r2SCAN+SOC gives neutral v<sub>Ti</sub> (6-fold site) in Ti<sub>10</sub>PdSb<sub>5</sub> (C2, #5) (32-atom cell, from the pure elements) (remark: doubtful: it includes the strain energy of another functional's geometry) a defect formation enthalpy ΔH<sub>f</sub> of 1.83 eV.